First-principles data

| crystal | symmetry | case | method | result |
|---|---|---|---|---|
| Sr3Se2O9 | P63/mmc | - | DFT-r2SCAN | volume 12 Å^3/atom |
| monoclinic AgBO₂ (silver metaborate) | Cc, monoclinic | As(O) | the study of a defect (r2SCAN, along one configuration coordinate) | defect emission linewidth (FWHM) at room temperature 0.47 eV; Huang–Rhys parameter S of the defect center 10.0 |